Simulation summary

formula  space group  case  functional  remark  result
V3B4  Immm  (100) surface, 5.9 Å film  DFT (r2SCAN)  doubtful: it includes the strain energy of another functional's geometry  surface formation energy 3.97 J m-2
Zn3AgTiP4  P-43m  neutral P antisite on the Ti site, 36-atom cell, from the pure elements  PET-OMat-S (machine-learned potential)  -  formation energy E_f 1.16 eV
NiPdSi (10-10)  P-62m  21.3 Å film  DFT (r2SCAN)  -  electronic density of states near the Fermi level (within about 0.2 eV) 0.269 states/eV per atom
CoNiIn2  P4/mmm  (110) surface, 6.6 Å film  SevenNet-l3i5 (machine-learned potential)  -  surface formation energy 0.88 J m-2
PtIrPd2Ge2Si2  Pm  -  DFT (PBEsol)  -  ρ_calc 10.97 g/cm3; mean nearest-neighbour (NN) spacing 2.434 Å; unit cell dimension a 5.598 Å; cell length b 3.561 Å; lattice parameter c 6.085 Å; β angle of the conventional unit cell 90.33 degrees
HfNiSi  F-43m  -  DFT (PBEsol)  -  formation energy per atom -0.85 eV/atom
6R-TaS2  -  substitutional Se on the S site (site 4 of 4), 1 in 16  r²SCAN+rVV10  -  ΔE_sub 0.46 eV
Ag2GeS3 (010)  Cmc21  10.4 Å film  DFT (PBEsol)  -  mean nearest-neighbour (NN) spacing 2.285 Å; separation of the film's two opposite outermost atomic planes 8.474 Å; shortest nearest-neighbor distance 2.134 Å
InAlO3  R3c  -  DFT (PBE)  -  static dielectric constant ε0 14.2
TaNbC2  P4/mmm  -  DFT (LDA)  -  K0 349 GPa
CuI  P3m1  ultrathin sheet, 1 layer  DFT (r2SCAN)  -  electron effective mass 0.41 m_e
Ge2Si  P-1  substitutional B on the Ge site (site 3 of 4), 1 in 16  DFT (PBE)  -  unit cell dimension a 3.953 Å; cell length b 6.805 Å; lattice parameter c 10.45 Å; mean distance between the dopant and its 4 nearest neighbours 2.154 Å; volumetric strain based on volume per atom -4.199 %